{"formula": "Au4BaCa2Mg", "sg": "R-3m, no. 166", "xc": "r²SCAN", "formation enthalpy [eV atom⁻¹]": -0.7}
{"formula": "Zr2InC MAX phase", "sg": "P63/mmc", "xc": "r²SCAN", "interband ε2 at 3 eV": 12, "interband ε2 at 5 eV": 11}
{"formula": "Co2NbZn", "sg": "Fm-3m, no. 225", "xc": "r²SCAN", "mean atoms-in-molecules (AIM) charge on Nb [e]": 1.06, "mean atoms-in-molecules (AIM) charge on Co [e]": -0.52, "mean atoms-in-molecules (AIM) charge on Zn [e]": -0.02}
{"formula": "AlCu4GaScTi", "sg": "P4/mmm, no. 123", "xc": "r²SCAN", "interband ε2 at 0.5 eV": 33, "interband ε2 at 0.75 eV": 21, "interband ε2 at 1 eV": 17, "interband ε2 at 1.25 eV": 24, "interband ε2 at 1.5 eV": 22, "interband ε2 at 2 eV": 13}
{"formula": "Zr2Co2Ir2ZnAl", "sg": "P-4m2", "xc": "r²SCAN", "minimum Ir–Al interatomic distance [Å]": 2.67, "minimum Zr–Ir interatomic distance [Å]": 2.67, "minimum Zr–Co interatomic distance [Å]": 2.69, "minimum Co–Zn interatomic distance [Å]": 2.70}
{"formula": "IrO6Rh2", "sg": "P42/mnm, no. 136", "xc": "r²SCAN", "minimum Ir–O interatomic distance [Å]": 1.93, "minimum Rh–O interatomic distance [Å]": 1.96}
{"formula": "Ag2Ba2Sn", "sg": "C2/c, no. 15", "xc": "r²SCAN", "quasi-static Q_LSPR (−ε1/ε2) at 633 nm": 0.12, "solar absorptance of an opaque sample [%]": 47, "visible transmittance T_vis at a film thickness of 10 nm [%]": 32, "bandwidth of hyperbolic dispersion [eV]": 0.00, "mean ε2 over 800–2500 nm (interband only, no Drude term)": 32}
{"formula": "Li4O6PdSn", "sg": "C2, no. 5", "xc": "r²SCAN", "11 component of the elastic stiffness tensor in Voigt notation [GPa]": 239, "12 component of the elastic stiffness tensor in Voigt notation [GPa]": 72.6, "13 component of the elastic stiffness tensor in Voigt notation [GPa]": 45.3, "22 component of the elastic stiffness tensor in Voigt notation [GPa]": 218, "23 component of the elastic stiffness tensor in Voigt notation [GPa]": 41.7, "33 component of the elastic stiffness tensor in Voigt notation [GPa]": 183}